DFT results

Cr2SnSe5 (C2/m) was studied in r²SCAN+rVV10, where its density equals 5.68 g/cm³, its energy above competing phases equals 10 meV/atom and its cohesive energy equals 3.74 eV/atom.
Fe7Co2Be3 (Immm) was studied in r²SCAN, where its density equals 7.00 g/cm³, its energy above competing phases equals 143 meV/atom, its cohesive energy equals 4.49 eV/atom and its states at Fermi level equals 0.54 per eV per atom.
Within r²SCAN, anhydrite (calcium sulphate) is found to have a bulk modulus of 69 GPa. As measured, it has a bulk modulus of 56 GPa (anhydrite).
Ba3Bi2Se6 (C2/m) (ISPIN = 1) was studied in r²SCAN, where its density equals 5.71 g/cm³ and its cohesive energy equals 3.77 eV/atom.
Y2PtAl (Amm2) was studied in r²SCAN (remark: with spin-orbit coupling), where its energy above competing phases equals 71 meV/atom.
Ru3Pt3Ga (R-3m) was studied in r²SCAN, where its magnetic moment equals 0.00 μB per atom.
SnIr2O6 (Cmmm) was studied in r²SCAN+rVV10, where its volume equals 11.0 Å³ per atom.
Within r²SCAN+rVV10, the (20-1) face of Bi2Mg10Te7 (P21) is found to have a surface energy of 0.46 J/m².
Fe5AgSe2 (P4/mmm) was studied in r²SCAN+rVV10, where its volume equals 18.2 Å³ per atom.
Within PBEsol+DMFT at 600 K with U = 5.9 eV and a fixed double counting, Y2MgCo5Ni4 (R3m) (u: 5.9, double counting: fixed, bands: pbesol, kelvin: 600) is found to have a magnetic ions' share of the states at the poorer edge of the gap by DMFT, taken as 0 if there is no gap or a wide band sets it of 0.00 %.
Ni2Sc2Te5 (P21/m) was studied in r²SCAN+rVV10, where its largest atomic moment equals 0.55 μB, its magnetisation equals 0.00 T, its size of the spin polarisation at Fermi level equals 0.00 % and its lead of parallel spins over the best other order equals -9 meV per magnetic atom.
V2Fe3RuBeSi (Pmm2) was studied in r²SCAN, where its shear modulus equals 158 GPa and its Young's modulus equals 395 GPa.